First-principles data

compound  case  theory  remark  quadrupole coupling C_Q of ⁷¹Ga [MHz]  field-gradient asymmetry η
a-InGaZnO₄ at a low density of 5.24 g/cm³  Ga atom (neighbours O at 1.86, 1.88 and 1.88 Å; H at 1.57 Å; nearest metal Zn at 2.94 Å; 1.57 Å from the defect) at an O vacancy holding one H (charge -1; as H on metal; the missing O was bonded to 2 Ga and 2 Zn; nearest metals Ga at 1.8 Å, Zn at 2.5 Å, Ga at 2.9 Å, In at 3.3 Å and Zn at 3.5 Å)  HSE06 on r²SCAN geometries  such values missed their lab check; a learned potential made the glass; it may ionize in a larger cell; metals trap two of the electrons, and in HSE06 such forms are almost never as stable as charge +1; includes a lasting rearrangement of the glass; the sign means little, as η is near 1  -19.1  0.92